First-principles data

formula & symmetry & functional & remark & enthalpy of mixing ΔH$_{mix}$ from the C2/m end members Y$_{2}$O$_{3}$ and In$_{2}$O$_{3}$ [meV/atom] \\
\hline
yttrium indium oxide Y$_{4}$In$_{2}$O$_{9}$ & Cm, #8 & r²SCAN & doubtful: the cell and its end members may not have kept one structure & 35.42 \\